Simulation summary

[r2SCAN+rVV10] (131)-oriented Sr₄GeTe₂ surface (space group Cc, No. 9) (remark: may be polar): specific surface energy = 0.66 J/m^2
[r2SCAN] MnAuHg (space group P4/nmm), (001) surface: specific surface energy = 0.80 J/m^2
[r2SCAN] (0001)-oriented Hf₂IrPdSnAs surface (space group R3m, No. 160) (remark: may be polar): specific surface energy = 1.80 J/m^2
[r2SCAN] CuGaTeS (space group Cc), (110) surface: specific surface energy = 0.44 J/m^2